Crystal & Space group & Case & Theory & Remark & Result \\
\hline
Ta2O5 (ditantalum pentoxide) & #59 & +2.25% biaxial strain in the (001) plane & DFT-PBEsol & without LO-TO splitting & highest zone-center phonon 901 cm-1 \\
ferroelectric lithium metaniobate & - & - & WC & doubtful & electron effective mass 1.34 m_e \\
CoNi2Ag3 & #8 & on the lattice of CoNi2Cu3 & vdW-DF-C09 & - & magnetic moment 0.3 μB/atom \\
PdMnTe2Se2 & #10 & - & DFT (r2SCAN) & doubtful: it includes the strain energy of another functional's geometry & formation energy -0.4 eV/atom \\